compound; symmetry; system; theory; remark; result
AgPt₄Eu; F4̄3m, no. 216; -; HISS; not the ground state; total magnetic moment per atom 1.2 μB per atom
InCaSrN; Cmcm, no. 63; -; optB88-vdW; doubtful: it includes the strain energy of another functional's geometry; formation energy -0.8 eV/atom
In3GaSe4; P3m1; -2.4% uniaxial strain along [11-20], other dimensions held; DFT (LDA); -; calculated bandgap 0.4 eV
V₂FeS₆; C2/m, no. 12; uniaxial strain ∥ [010]: -1%; optPBE-vdW; -; density of states within about 0.2 eV of the Fermi energy 0.386 states/eV per atom
MoCr₄N₃; P6₃/mmc, no. 194; -; DFT (r2SCAN); -; average volume per atom 11 A^3/atom
VCu₃Se₂Te₂; R3m, no. 160; -; DFT (LDA); doubtful: it includes the strain energy of another functional's geometry; total energy with respect to the Cmm2-ordered phase 3.767 meV per atom
Hf₂SnSrO₆; P4/mmm, no. 123; -; DFT (PBEsol); -; formation energy -2.9 eV/atom
Ti₂BiNaO₆; P4mm, no. 99; -; hybrid DFT (HSE06); -; B0 67 GPa
CuCo₄Mo; I422, no. 97; -; DFT (LDA); -; total magnetic moment per atom 0.4 μB per atom
C8H18N2Te4; C2/m; +1.5% biaxial strain in the (100) plane, other dimensions held; HSE06+D3(BJ); -; electron effective mass 1.23 m_e
In₄NPAs₂; P3m1, no. 156; 1 GPa; DFT (r2SCAN); -; density of states within about 0.2 eV of the Fermi energy 0.079 states/eV per atom
CuB₂GeO₆; R3̄, no. 148; in the CdB₂GeO₆ lattice; DFT (r2SCAN); -; total magnetic moment per atom 0.1 μB per atom